Calculated properties

We ran HSE06 on Al on Si's site near the interface of SiO2 on the polar faces of 4H-SiC (0.6 Å into the 4H-SiC from interface 1, the Si face, (0001), of 4H-SiC against SiO2, at a site bonded to 3 C + 1 O) (remark: one site in one model; this method missed its lab check) and found that its E_vert(0 → -1) − E_V in 4H-SiC is 0.71 eV, its E(q = -1, geometry of q = 0) − E(q = -1, relaxed geometry) is 0.43 eV and its total mass-weighted displacement, 0/-1 is 1.0 amu^½ Å.